First-principles data

Ni6YGe6 (10-11) in P6/mmm, 3.8 Å film by DFT-HSE06 (remark: doubtful: it includes the strain energy of another functional's geometry) -> E_surf 1.43 J/m^2
HoB12 in Fm-3m by PBEsol+U -> computed energy band gap 0.00 eV; vs experiment: band gap = 0 eV (metallic, no gap)